the reaction Al(Me-amd)* → Al* + Me-amd* on Ru(0001), Me-amd: N,N'-dimethylacetamidinate
functional: harmonic transition-state theory on RPBE//rev-vdW-DF2
200 °C forward rate constant, log10(k/s⁻¹): 9.7
300 °C forward rate constant, log10(k/s⁻¹): 10.5
400 °C forward rate constant, log10(k/s⁻¹): 11.0
base-10 logarithm of the per-site reverse rate constant in s⁻¹ at 300 °C and unit coverages: 9.3

loss of one H atom from adsorbed NH2NH to the Rh(211) surface, leaving NHNH* and H*
functional: harmonic transition-state theory on r2SCAN+rVV10//rev-vdW-DF2
remark: the same calculation in rev-vdW-DF2 missed its lab check on barriers; the slab's lower magnetic state isn't used
200 °C forward rate constant, log10(k/s⁻¹): 5.2
300 °C forward rate constant, log10(k/s⁻¹): 6.7
400 °C forward rate constant, log10(k/s⁻¹): 7.7
base-10 logarithm of the per-site reverse rate constant in s⁻¹ at 300 °C and unit coverages: 1.8